When cyclopentadiene adsorbed on Si/Ti-terminated Ti₅Si₃(0001) is calculated with rev-vdW-DF2 (remark: the program warned about an electronic state), the zero-point energy change on adsorption (ΔZPE) is -0.02 eV, the net Bader charge of the adsorbate is -1.14 e, the work function change upon adsorption at one adsorbate per 1.44 nm² is -0.53 eV and the highest adsorbate normal-mode frequency (harmonic approximation) is 3121 cm^-1. When the gas-phase reaction MoOCl4 + Si(NH2)(OSiH3)3 → MoO(NH2)Cl3 + SiCl(OSiH3)3 (second reactant: a molecular model of an amino group on oxide; surface modeled: silicon oxynitride) is calculated with transition-state theory with Eckart tunneling on ωB97M-V//ωB97X-D3(BJ) (remark: not checked against measurements), the log10 rate constant (cm3 molecule-1 s-1, 100 °C, high-P limit) is -20.6, the log10 rate constant (cm3 molecule-1 s-1, 200 °C, high-P limit) is -20.0, the log10 rate constant (cm3 molecule-1 s-1, 300 °C, high-P limit) is -19.6 and the log10 rate constant (cm3 molecule-1 s-1, 400 °C, high-P limit) is -19.3. When the aqueous-phase water attack that breaks the Si-N bond of the Si oxynitride model cluster Si(OSiH₃)₂(NH₂)-NHSiH₃ (in neat water with 3 additional explicit waters, associative route) is calculated with ωB97M-V/C-PCM//B3LYP-D4 (remark: this method missed its lab check; the change with temperature is unreliable; ωB97M-V's Si-N barriers are far below those from measured etch rates), the log10 of the per-bond transition state theory rate in s⁻¹ at 80 °C in pure H2O is -2.8 and the log10 of the per-bond transition state theory rate in s⁻¹ at 160 °C in pure H2O is -2.0. When the gas-phase dissociative electron attachment e⁻ + MoFCl2 → MoCl2 + F⁻ is calculated with PBE0-D3(BJ)//ωB97X-D3(BJ) (remark: not checked against measurements), the thermodynamic energy threshold E_thr at 0 K is 1.89 eV. We ran PBEsol on wurtzite Al₀.₆₇Sc₀.₃₃N containing 2.08 at.% indium relative to total cations (unstressed, one Al₃₁Sc₁₆InN₄₈ SQS, uniform polarity inversion across the flat-layer hexagonal state) (remark: not checked against measurements) and found that its ΔE_sw (switching barrier) is 58.2 meV per formula unit, its end-point energy difference of the switching path (final minus initial) at fixed dopant arrangement is 5.2 meV per formula unit and its ½ΔP on switching, c-axis component is 109.1 μC cm⁻². We ran r2SCAN on V substituting for Cu at the (111) coherent twin boundary in Cu (Fm-3m) (remark: this method missed its lab check) and found that its change in fault energy per 1% of sites, estimated for a dilute random solid solution is 1.0 mJ/m². We ran transition-state theory on RPBE//r2SCAN+rVV10 on the reaction N-SiH2(NEt2)* + N → N-SiH(NEt2)* + NH (hydrogen abstraction by a radical; following N-H* + SiH2(NEt2)2 → N-SiH2(NEt2)* + HNEt2; the grafted Si is bonded to one NH of the surface) on β-phase Si₃N₄(0001) at coverages of 6.0 NH₂ nm⁻² and 6.0 NH nm⁻² (A_cell = 1.50 nm²) (remark: not checked against measurements; the products lie above the transition state) and found that its lg(r/s⁻¹) per vacant site for reaction from the gas phase at 100 °C and 1 Torr is 3.7, its lg(r/s⁻¹) per vacant site for reaction from the gas phase at 200 °C and 1 Torr is 4.0, its lg(r/s⁻¹) per vacant site for reaction from the gas phase at 300 °C and 1 Torr is 4.2 and its lg(r/s⁻¹) per vacant site for reaction from the gas phase at 400 °C and 1 Torr is 4.3. We ran r2SCAN-D4//ωB97X-D3(BJ) on the gas-phase ion-pair formation e⁻ + CuCp(C2Me2) → Cu(C2Me2)⁺ + Cp⁻ + e⁻ (C2Me2: 2-butyne) (remark: not checked against measurements) and found that its thermodynamic energy threshold E_thr at 0 K is 7.82 eV. We ran HSE06 ΔSCF on r2SCAN+rVV10 geometries on a surface Hf atom (bonded to 6 O, and to N of the adsorbate; 3.2 Å below the adsorbate-free surface's top heavy atom) beside intact adsorbed NH3 on am-HfO₂ with a surface OH concentration of 6.7 per nm² (0.84 nm⁻² coverage) (remark: its lab check passed, but had no case like this; one small patch, and a learned potential made the glass; less sure for a transition metal in a compound) and found that its hafnium 4f7/2 core-electron binding energy shift (ΔCEBE) from the same level in the substrate is 0.25 eV. When gaseous NiCpH (name: (cyclopentadienyl)hydridonickel) is calculated with ωB97M-V without VV10//ωB97X-D3(BJ) (remark: not checked against measurements), the mean static electronic polarizability volume α′ is 11.9 Å3. We ran ωB97M-V//ωB97X-D3(BJ) on gaseous CF2Cl (name: chlorodifluoromethyl radical) and found that its energy change of the cation on relaxation from the neutral geometry is -1.58 eV and its ΔE for anion relaxation from the neutral equilibrium structure is -1.39 eV. We ran HSE06-D3(BJ)//r2SCAN+rVV10 on SiHCl3 adsorbed on dried amorphous SiO2, with strained, exposed Si and 1.4 free OH per nm² (1.45 nm² cell) (remark: not checked against measurements; one patch of a glass that a learned potential made; the slab has a lower form) and found that its molecular adsorption energy (negative if bound) is -0.72 eV.